DFT results

Crystal	Space group	Theory	Remark	Formation energy from the elements [eV/atom]
Nb3Mo2TiC3	R3, No. 146	DFT (PBEsol)	-	-0.5
Au2PtTi	P4/mmm, No. 123	DFT-LDA	-	-0.3
Ru2BaSb2	I4/mmm, No. 139	hybrid DFT (HSE06)	-	-0.6
ScKRbF5	Pmmm, No. 47	AM05	doubtful: it includes the strain energy of another functional's geometry	-3.3
Cu2TeI6	R-3, No. 148	vdW-DF2	-	-0.4
SnBe2SiP4	I-4, No. 82	DFT (PBEsol)	-	-0.3
CdCu2GeTe2Se2	Fmm2, No. 42	PBEsol+D3	doubtful: it includes the strain energy of another functional's geometry	-0.2
IrRuMo4W2	Pmmm, No. 47	PET-OMAD-S (machine-learned potential)	-	0.0